Computed values

crystal	space group	theory	remark	formation energy from the elements [eV/atom]
PbZn3SSe3	P3m1, trigonal	LDA	doubtful: it includes the strain energy of another functional's geometry	-0.53